- ZrNb2Ir in F-43m, no. 216: r2SCAN imaginary part of the interband dielectric function at 0.5 eV 78, imaginary part of the interband dielectric function at 0.75 eV 71, imaginary part of the interband dielectric function at 1 eV 64, imaginary part of the interband dielectric function at 1.25 eV 71, imaginary part of the interband dielectric function at 1.5 eV 42, imaginary part of the interband dielectric function at 2 eV 32
- Y6NiTe5 in C2/m, no. 12: r2SCAN+rVV10 imaginary part of the interband dielectric function at 0.5 eV 23, imaginary part of the interband dielectric function at 0.75 eV 16, imaginary part of the interband dielectric function at 1 eV 14, imaginary part of the interband dielectric function at 1.25 eV 12, imaginary part of the interband dielectric function at 1.5 eV 8.3, imaginary part of the interband dielectric function at 2 eV 4.8
- TaVB4 in P6/mmm, no. 191: r2SCAN imaginary part of the interband dielectric function at 0.5 eV 99, imaginary part of the interband dielectric function at 0.75 eV 90, imaginary part of the interband dielectric function at 1 eV 65, imaginary part of the interband dielectric function at 1.25 eV 42, imaginary part of the interband dielectric function at 1.5 eV 29, imaginary part of the interband dielectric function at 2 eV 14
- EuCoOS in P6_3mc, no. 186: r2SCAN imaginary part of the interband dielectric function at 0.5 eV 21, imaginary part of the interband dielectric function at 0.75 eV 14, imaginary part of the interband dielectric function at 1 eV 9.2, imaginary part of the interband dielectric function at 1.25 eV 4.5, imaginary part of the interband dielectric function at 1.5 eV 3.5, imaginary part of the interband dielectric function at 2 eV 2.7